PBEsol gives the (100) surface of strontium zirconium titanium oxide (Sr2ZrTiO6) (space group I4/m) (t_film = 5.6 Å) a mean nearest-neighbour (NN) spacing of 2.007 Å, a film thickness measured between the outermost atomic centers of 4.788 Å and a shortest interatomic distance d_min of 1.767 Å.